Computed values

DFT-PBEsol predicts that a Lu atom occupying a Sc lattice site in Sc2HfRh9 (space group No. 123) (sublattice concentration 1/8) has a substitution energy E_sub of 0.36 eV.
DFT-HSE06 gives a neutral Al vacancy (site 3 of 3) in Al3PAs2 (space group C2) (48-atom cell, from the pure elements) (remark: doubtful: it includes the strain energy of another functional's geometry) a defect formation energy of 5.60 eV.
mBEEF predicts that an Ag atom occupying a Pd lattice site in ZrPd2O6 (space group No. 162) (sublattice concentration 1/6) has a total spin moment m_s of the cell of 1 Bohr magnetons and a largest single-site spin moment (m_max) of 0.401 Bohr magnetons.
HSE06+D3(BJ) gives TaTe5 (space group No. 63) a computed band-gap energy of 0.00 eV.
DFT-PBEsol predicts that the (110) surface of CaY2Se4 (space group No. 74) (8.7 Å thin film) has an electron affinity (EA) of 3.67 eV.
SG4 predicts that Hf2Ir (space group No. 139) has an enthalpy of formation of -0.65 eV per atom.
HLE16 predicts that the (11-20) surface of K3Cl2I (space group P-3m1) (4.6 Å film) has an ionisation energy of 6.55 eV.
DFT-r2SCAN gives Ag3PdZn2Si4 (space group No. 5) a mean nearest-neighbour (NN) distance of palladium for a coordination number of 9 of 2.626 Å and a mean nearest-neighbour (NN) distance of silver for a coordination number of 9 of 2.718 Å.
PBEsol+D3(BJ) predicts that Ga6AlN3P4 (space group No. 160) has a computed energy gap between occupied and unoccupied states of 0.000 eV.
DFT-r2SCAN predicts that the (001) surface of Sc2NO (space group No. 15) (8.9 Å thin film) has a vacuum work function of 1.64 eV.
DFT-r2SCAN gives Ga5AlN5As (space group P3m1) an a-axis length of 3.282 Å and a length of lattice vector c of 16.51 Å.
HISS+SOC gives the (110) surface of SrPtO3 (space group No. 63) (6.1 Å thin film) a computed band-gap energy of 2.44 eV.
DFT-r2SCAN predicts that the (001) surface of PtPS (space group P213) (11.6 Å film) has an electron affinity (EA) of 5.23 eV.
DFT-r2SCAN gives a neutral Ba vacancy (site 2 of 2) in Ba3In2WO9 (space group P-3m1) (45-atom cell) a total spin moment m_s of the cell of 2 Bohr magnetons and a largest single-site spin moment (m_max) of 0.396 Bohr magnetons.
DFT-r2SCAN gives the (10-11) surface of Cr2Rh2C (space group No. 166) (9.3 Å thin film) (remark: doubtful) a vacuum work function of 4.53 eV.
PET-MAD-S 1.6 (machine-learned potential) gives Mg6RhAg2 (space group No. 164) an enthalpy of formation of -0.21 eV per atom.